HSE06 hybrid DFT run on Ga replacing Hf near the interface of an amorphous HfO2 layer on amorphous InGaZn4O7, 6-coordinated site (all O) in amorphous HfO2, 1.2 Å away from interface 2 (remark: one site in one model; shallow levels aren't counted) finished: most stable defect charge state with the Fermi energy at the amorphous InGaZn4O7 valence-band edge = 1 e, charge state of lowest formation energy at the conduction band minimum of amorphous InGaZn4O7 = -1 e